Q: What does DFT (r2SCAN) give for BaThPd2P2 [P63/mmc]?
A: The net moment is 0.00 μB per atom.

Q: What does the study of a defect (r²SCAN, against HSE06's band edges) give for interstitial Sc in AgCuGa2O4 [P-6m2]?
A: The defect's formation energy in mid-gap, under the growth that favours it is 5.46 eV and the interstitial's formation energy in mid-gap, from its element is -2.02 eV.

Q: What does DFT (r2SCAN) give for tetragonal SnScO [P4/nmm, #129]?
A: The net moment is 0.00 μB per atom.

Q: What does r²SCAN+rVV10 give for NaBC [P63/mmc]?
A: The density is 2.71 g/cm³, the energy above competing phases is 6 meV/atom and the cohesive energy is 5.18 eV/atom.

Task: estimate the r²SCAN0 result for triclinic Hf7BaAsO16 [P1, #1].
Answer: theoretical band gap 3.39 eV

Q: What does hybrid DFT (HSE06) give for ZnSnP14 [Pnma]?
A: The energy of formation is -0.09 eV per atom.

Q: What does r²SCAN, at 300 K with vibrations give for Y2SbSe [R-3m]?
A: The volume at 300 K with vibrations by r2SCAN is 27.19 Å³ per atom.

Q: What does DFT (r2SCAN) give for V2C [P-3m1]?
A: The density is 5.86 g/cm³, the cohesive energy is 6.21 eV/atom and the states at Fermi level is 0.352 per eV per atom.
In the lab, it shows a density of 5.75 g/cm³ (Mo2C type, x-ray).